DFT results

When substitutional S on the C site (SC) (next to 6 Ti) in HfTi4C2N3 (R3m, No. 160) (1 out of 8) is calculated with DFT-HSE06, the DOS near EF (about ±0.4 eV) is 0.259 states/eV per atom.
We ran PET-OMat-S (machine-learned potential) on the (0 0 1) HfPdAu2 surface (Pmmn, No. 59) (5.0 Å thick layer) and found that its E_surf is 1.08 J/m2.
We ran DFT-PBEsol on Ga5N2As2Sb (R3m) and found that its cell volume per atom is 18.8 Å³ per atom.
When substitutional Sc on the Hf site (ScHf) (8-fold site) in Hf5Sn3 (P6_3/mcm, No. 193) (1 out of 20) is calculated with DFT-r2SCAN, the lattice constant a is 8.400 angstrom, the lattice constant c is 5.719 angstrom, the average distance from the dopant site to its 8 nearest neighbors is 2.928 angstrom and the atomic volume change ΔΩ/Ω0 is 0.044 %.
We ran DFT-r2SCAN on the (1 1 1) L12 TmAl3 surface (4.8 Å thick layer) (remark: doubtful) and found that its net magnetic moment μ is 0.42 μ_B/atom.
We ran DFT-r2SCAN on Rb2ScSbTe4 (P2/m, No. 10) and found that its modulus of rigidity (Hill average) is 18.34 GPa, its isotropic Young's modulus in the Voigt–Reuss–Hill (VRH) scheme is 45.83 GPa, its Poisson's ratio (Hill) is 0.249, its polycrystalline longitudinal sound velocity is 3.357 km s⁻¹, its isotropic aggregate VS is 1.940 km s⁻¹ and its θD from elastic constants is 194.0 K.
When a neutral Cu-on-Zr antisite defect (CuZr) in ZrCu4Zn (F-43m, No. 216) (24 atoms per supercell) is calculated with r²SCAN+rVV10, the DOS near EF (about ±0.4 eV) is 0.431 states/eV per atom.
We ran DFT-PBEsol on a neutral H interstitial defect (H_i) in SnSi11 (P31m, No. 157) (36-site supercell, μ_Si at the Si-rich limit) (remark: doubtful) and found that its energy of formation is 1.16 eV.
We ran DFT-r2SCAN on a (100)-oriented film of TlCu3Se2 (t ≈ 14 Å, outermost Se atoms replaced with S) and found that its ionization energy is 3.98 eV.
When the (11-20) Y2SiSe surface (R-3m, No. 166) (10.1 Å thick layer) is calculated with DFT-HSE06, the WF is 3.79 eV.
When the (11-20) MgHg3SeTe3 surface (R3m, No. 160) (6.8 Å thick layer) is calculated with DFT-r2SCAN, the ionization energy is 5.36 eV.
When KNaTeBr6 (P312, No. 149) is calculated with PET-OMat-S (machine-learned potential), the K0 is 9 GPa.
We ran r²SCAN+D3(BJ)-ATM on a neutral Au vacancy (VAu) (site 1 of 3) in Au3Cu5Sn8 (P3m1, No. 156) (pure-element reservoirs, 48-atom supercell) (remark: doubtful: it includes the strain energy of another functional's geometry) and found that its energy of formation is 1.14 eV.
When the (11-20) surface of In4P2AsSb (P3m1) (6.4 Å film) is calculated with DFT-HSE06, the CBM depth below vacuum is 3.99 eV.
We ran DFT-PBEsol on Nb4CuGaC2 (P-6m2) and found that its frequency of the lowest Γ-point optical mode (negative values denote imaginary frequencies) is 73.24 cm^-1.
When substitutional H on the O site (HO) (site 4 of 4) in Ba2ZnSi2O7 (C2/c, No. 15) (1 out of 14) is calculated with DFT-PBEsol, the total spin moment per cell is 1 Bohr magnetons and the largest single-site spin moment (m_max) is 0.097 Bohr magnetons.
When a sheet of VOF3 (P21/c) (1 layer) is calculated with rVV10, the CBM depth below vacuum is 6.56 eV.
We ran DFT-r2SCAN on Zn3CdGe4N8 (P1, No. 1) and found that its cell volume per atom is 11.8 Å³ per atom.
We ran DFT-HSE06 on the (11-20) surface of Ca2AuO2Br (R-3m) (5.7 Å film) and found that its avg. NN distance rNN is 2.213 angstrom, its z_max − z_min of the slab's atomic positions is 4.476 angstrom and its min. internuclear distance is 1.998 angstrom.
When ScSbO4 (Cmmm, No. 65) is calculated with DFT-HSE06, the theoretical energy gap is 3.54 eV.
We ran DFT-r2SCAN on the (1 0 1) MoSi2-type Au2Al surface (12.4 Å thick layer) and found that its DOS near EF (about ±0.2 eV) is 0.238 states/eV per atom.
When substitutional S on the Cl site (SCl) (4-fold site) in KCl3 (P-1, No. 2) (1 out of 24) is calculated with DFT (LDA), the total spin moment per cell is 1 Bohr magnetons and the largest single-site spin moment (m_max) is 0.729 Bohr magnetons.
When Pb6SnPTe6 (P1) (far pair) is calculated with CHGNet 0.3.0 (machine-learned potential), the E(pair) − E(isolated defects) is 0.004 eV.
We ran DFT-HSE06 on CdTe and found that its theoretical width of the largest electronic gap close to EF is 1.529 eV and its theoretical energy of the lowest unoccupied state relative to the highest occupied state is 1.529 eV. Experimentally, CdTe (F-43m) has a band gap of 1.5 eV (zinc blende).
When CaMgNbN3 (C2, No. 5) is calculated with SevenNet-0 (machine-learned potential), the enthalpy of formation is -1.04 eV per atom.
When TlCl2Br (Cm, No. 8) is calculated with HSE06+D3, the theoretical Eg (direct) is 3.017 eV.
We ran DFT-r2SCAN on NbV3O8 (Cm) and found that its lattice constant a is 12.26 angstrom, its unit-cell parameter b is 3.728 angstrom, its lattice constant c is 6.594 angstrom and its conventional unit-cell parameter β is 106.6 degrees.
When the (0 1 0) CaAgGe2 surface (P2_1/m, No. 11) (8.5 Å thick layer) is calculated with vdW-DF2, the theoretical energy gap is 0.00 eV.
When the (100) surface of Sr2Ni3 (Immm) (4.2 Å film) is calculated with DFT-r2SCAN, the WF is 2.70 eV.
When Mg4Si4SeO11 (P1) (middle pair) is calculated with AM05 (remark: doubtful: it includes the strain energy of another functional's geometry), the E(pair) − E(isolated defects) is -3.353 eV.
We ran DFT-PBEsol on a neutral Ga vacancy (VGa) (site 2 of 3) in MgY4Ga3 (P4/mmm, No. 123) (pure-element reservoirs, 32-atom supercell) and found that its energy of formation is 2.61 eV.
We ran DFT-r2SCAN on a (110) film of Ti2TaIr (about 9 Å thick, with Co for the outermost Ir) and found that its WF is 4.21 eV.